Computed values

r2SCAN on r2SCAN+rVV10 geometries predicts that the adsorbed product of the step O-H* + O-InMe2* → (O)2InMe* + CH4 (earlier: InMe3 binds at O-H and loses Me as CH4) on hydroxylated wurtzite ZnO(0001) (5.6 bridging OH/nm²) (adsorption density 0.92 nm⁻²) (remark: the slab has an unscreened polarization field; the product may have lower forms) has a ΔVL on adsorption with respect to the adsorbate-free substrate of 0.69 eV.

rev-vdW-DF2 gives the band of the antisymmetric deformation of CH3 bonded to Si (the lower in wavenumber of 2 such; one mode per cell) at the reacting site after the step SiMe3* → SiMe2* + Me* (earlier: SiMe3(NMe2) dissociates at its bond to NMe2) on bare Ru(0001) (1.0 nm² cell) (remark: such values missed their lab check in r2SCAN+rVV10; the product may have lower forms) an ω_harm of 1308 cm^-1.

r2SCAN+rVV10 gives one triplet O2 molecule in TiO2 with an amorphous structure (most favorable site in one cell, center to nearest glass atom 1.99 Å before insertion, shortest contact after insertion 2.39 Å for O–O, no thermal motion) (remark: a learned potential made the glass; the search can miss sites where the gas takes an electron or reacts) a largest harmonic wavenumber of the guest species with the host immobilized of 1600 cm^-1, a 2nd highest harmonic frequency of the guest (host atoms fixed) of 260 cm^-1, a 3rd highest guest harmonic frequency in the frozen-host approximation of 220 cm^-1, a harmonic vibrational frequency of the guest's 4th highest mode with the glass atoms frozen of 200 cm^-1, a harmonic vibrational frequency of the guest's 5th highest mode with the glass atoms frozen of 170 cm^-1 and a harmonic vibrational frequency of the guest's 6th highest mode with the glass atoms frozen of 130 cm^-1.

HSE06 predicts that magnesium replacing gallium complexed with zinc replacing gallium in hexagonal gallium nitride (ground-state configuration in each charge state) (remark: the pair may not be bound; not checked against measurements) has a ΔE_f (q = -2, E_F = E_VBM) at a hydrostatic volume change ΔV/V_0 = -1.5% of 106 meV, a ΔE_f (q = -2, E_F = E_VBM) at a hydrostatic volume change ΔV/V_0 = +1.5% of -109 meV, an E_form(ε_biax = -2%) − E_form(ε_biax = 0), (001) plane, q = -2, E_F = E_V of 96 meV, an E_form(ε_biax = +2%) − E_form(ε_biax = 0), (001) plane, q = -2, E_F = E_V of -432 meV, a ΔE_form (-1% strain, uniaxial stress ∥ [100], q = -2, E_F at VBM, most stable orientation) of -57 meV and a ΔE_form (+1% strain, uniaxial stress ∥ [100], q = -2, E_F at VBM, most stable orientation) of -99 meV.